Calculated properties

Q: What does r2SCAN with HSE06 band edges give for an Er dopant on a Si site in β-Si3N4 (remark: such peaks were too low in GaN; this method missed its lab check on levels)?
A: The luminescence band maximum for radiative capture of an electron by the defect with charge 0 is 2.80 eV.

Task: estimate the binary-encounter-Bethe (BEB) theory on Hartree-Fock orbitals with an ωB97M-V threshold result for gaseous HfCl(NH2) (name: amidochlorohafnium) (remark: not checked against measurements; Hartree-Fock's electronic state may differ from DFT's; the spin-orbit correction may lower a closed shell slightly too much).
Answer: electron-impact TICS at 50 eV 10.6 Å², electron-impact TICS at 70 eV 10.8 Å², electron-impact TICS at 100 eV 10.2 Å², electron-impact TICS at 200 eV 7.84 Å², electron-impact TICS at 500 eV 4.52 Å² and electron-impact TICS at 1000 eV 2.72 Å²

Task: estimate the LAK on r2SCAN geometries result for an In atom (bonded to 6 O; 2.55 Å from the defect) at interstitial H (charge -1; as a hydroxyl; nearest metals Ga at 2.4 Å, Ga at 2.5 Å, In at 2.6 Å, Zn at 3.0 Å and In at 3.1 Å) in amorphous In-Ga-Zn-O (In:Ga:Zn = 5:1:3) (remark: such values missed their lab check, which had only other elements; a learned potential made the glass; it may ionize in a larger cell; metals trap two of the electrons, and in HSE06 such forms are almost never as stable as charge +1; includes a lasting rearrangement of the glass).
Answer: nuclear quadrupole interaction constant C_Q(¹¹⁵In) -106 MHz

Q: What does r2SCAN+rVV10 give for a free-standing α-Ga2O3(01-12) slab (corundum, R-3c) with 8 cation layers (indexed on a 5.0 × 5.0 × 13.4 Å cell, with 3 H2O taken up on each face per 27 Å² cell) (remark: not checked against measurements; some molecules are loosely bound and turn easily; sensitive to the arrangement of H)?
A: The absolute vacuum-level difference between the two surfaces is 0.01 eV and the IE shift vs. bare film (from bulk Ev, avg. of both faces) is 1.01 eV.

Q: What does r2SCAN+rVV10 give for the reaction CH3* + H* → CH4(g) (recombinative desorption) at two neighbouring rebonded atoms at a step's foot (Si-CH3 and Si-H) on (001)-oriented silicon with an otherwise bare 2×1 surface and rebonded SB step edges (4.73 nm² cell) (remark: this method missed its lab check on barriers; its electronic state is in doubt; other bonds change too; the steps were kept buckled, though a level form with spins is lower in some methods)?
A: The Eb,rev referenced to the adsorbed products is 0.97 eV.

Task: estimate the PBEsol (partly with r2SCAN force constants) + T-matrix and Boltzmann transport result for a F dopant on an O site in ZnInGaO4 (zinc indium gallium oxide) (space group R3m, #160) (ordered model, (1 Ga + 3 Zn)-coordinated O site, charge +1, no free-carrier scattering, 1e20 defects/cm³) (remark: the same calculation in r2SCAN missed its lab check on dopants that give free carriers; the defect's scattering is probably a little low; the real, disordered material conducts heat much less well).
Answer: 300 K lattice thermal conductivity k⊥c 22.2 W/m-K and lattice thermal conductivity along the c axis at 300 K 16.2 W/m-K

Task: estimate the optB88-vdW//PBE0-D3(BJ) result for the gas-phase reaction AlHI2 → AlHI + I (remark: not checked against measurements).
Answer: reaction enthalpy at 298 K 316.3 kJ/mol

Q: What does rev-vdW-DF2//r2SCAN+rVV10 give for the reaction SiH2Cl* + H* → SiH2* + HCl(g) (elimination from an adsorbed fragment; the group's Cl leaves with the other site's H) at the two atoms of one dimer (Ge-SiH2Cl and Ge-H) on H/Si(001)-(2×1), H-covered everywhere but the reaction site (2.36 nm² cell) (remark: not checked against measurements)?
A: The reaction energy to separated products at the most favourable site found is 1.85 eV.

Task: estimate the harmonic transition-state theory on r2SCAN+rVV10//rev-vdW-DF2 result for the RuO3(OH)* fragmentation step giving RuO3* + OH* on an Ru(10-15) slab (remark: the same calculation in rev-vdW-DF2 missed its lab check on barriers).
Answer: log10(kf/s⁻¹) at 200 °C 10.3, log10(kf/s⁻¹) at 300 °C 10.8, log10(kf/s⁻¹) at 400 °C 11.2 and log10 of the reverse rate coefficient in s⁻¹ per surface site at 300 °C, for unit coverages of the reacting species 4.4

Task: estimate the HSE06 result for vacant O site near the boundary between non-crystalline Al2O3 and non-crystalline InGaZn4O7 (5.2 Å into the amorphous Al2O3 from interface 1, at a site bonded to 3 Al) (remark: one site in one model; one charge is only metastable; a nearby site is lower; a lower state of another sort isn't counted; includes a wider rearrangement of the stack; not converged with the cell's size; a lower structure may be missing; this method missed its lab check; includes rebonding).
Answer: ΔQ (+2/0) 17.2 amu^½ Å

Task: estimate the one-shot HSE06 on r2SCAN+rVV10 orbitals and geometries result for a substrate-free ZrO2 film 5 cation layers thick, cut parallel to the (-111) plane of the monoclinic P21/c crystal (with 1 HCl taken up on each face per 44 Å² cell) (remark: not checked against measurements).
Answer: surface formation energy (mean of both faces, relative to the crystal and free HCl at 0 K) 0.41 J/m², total energy referenced to the bulk monoclinic (P21/c) crystal and isolated HCl molecules at T = 0 K 112.8 meV per cation and E_ads per HCl on the clean slab (negative if exothermic) -1.763 eV

Task: estimate the r2SCAN+rVV10//rev-vdW-DF2 result for C2H2 adsorbed on the Mo/N-terminated (001) surface of β-Mo2N (remark: the same calculation in rev-vdW-DF2 missed its lab check on binding energies).
Answer: adsorption Gibbs free energy ΔG_ads(T, p) at T = 200 °C and p = 10 Pa, harmonic approximation -1.76 eV, adsorption Gibbs free energy ΔG_ads(T, p) at T = 300 °C and p = 10 Pa, harmonic approximation -1.51 eV and adsorption Gibbs free energy ΔG_ads(T, p) at T = 400 °C and p = 10 Pa, harmonic approximation -1.27 eV